Computed values

Q: What does r2SCAN+rVV10 + harmonic transition-state theory on rescaled r2SCAN geometries and vibrations give for interstitial I diffusion in TiAlN2 in I41/amd (ground state I_N with the N atom pushed out, fast direction lying in (001), p(I2) = 1 bar, infinite dilution, compound formation suppressed) (remark: not checked against measurements; the small cell strains the interstitial, raising its energy; the small cell strains the saddle, raising its energy; one saddle of the network is mostly a move of host atoms, with an assumed prefactor; a lower path may have been missed; reaching this path from the most stable site may cost more)?
A: The log10 P (permeability in atoms/m/s, T = 100 °C) is -234.0, the log10 P (permeability in atoms/m/s, T = 400 °C) is -122.4 and the log10 P (permeability in atoms/m/s, T = 800 °C) is -70.5.

Task: estimate the ωB97M-V/C-PCM//B3LYP-D4 result for the aqueous cleavage of the Si-O bond of Si(OSiH3)2(O⁻)-OSiH3 (a cluster model of SiO2 in an alkali) by water (3 further explicit waters, in pure water, associative path) (remark: this method missed its lab check; the change with temperature is unreliable).
Answer: log10 of the reaction rate per bond in 1/s from the Eyring equation for pure water at 80 °C 2.7 and log10 of the reaction rate per bond in 1/s from the Eyring equation for pure water at 160 °C 4.3

Q: What does r²SCAN give for an O atom (bonded to 3 Ga; 3.51 Å from the defect) at an O vacancy holding one H (charge -1; as H on metal; the missing O was bonded to 3 Ga; nearest metals Ga at 1.4 Å, Ga at 1.5 Å, Ga at 2.6 Å, Ga at 2.8 Å and Ga at 3.4 Å) in Ga2O3 (amorphous) (remark: such values missed their lab check; a learned potential made the glass; the structure isn't a minimum in HSE06; metals trap two of the electrons)?
A: The ¹⁷O quadrupole coupling constant (C_Q) is 5.83 MHz and the EFG asymmetry parameter η is 0.42.

Q: What does r2SCAN+rVV10 give for OH adsorbed on Si(111)-(1×1)-F with monolayer F termination of the top Si atoms (molecular adsorption, coverage 0.87 nm⁻²) (remark: an idealized termination; a bond of the surface opens)?
A: The adsorption-induced deformation energy of the surface is 2.05 eV, the adsorbate strain energy (distortion/interaction analysis) is 0.01 eV, the interaction energy between the distorted adsorbate and distorted surface is -4.64 eV, the nonlocal dispersion contribution to the adsorption energy is -0.11 eV, the change in zero-point energy upon adsorption is 0.13 eV and the ω_max of the adsorbate (harmonic) is 3771 1/cm.